DFT results

1. AgPdBa6 (0001) in P-31c, No. 163, a half-occupied layer of Ag termination above 3 Ba: r2SCAN E_surf 0.36 J/m^2